DFT results

When the (20-23) surface of Ta5N6 [P63/mcm] is calculated with DFT-PBEsol, the E_surf is 2.4 J/m^2. We ran DFT-r2SCAN on a (31-2)-oriented surface of ZrSc3N3 [C2/m] and found that its E_surf is 1.4 J/m^2.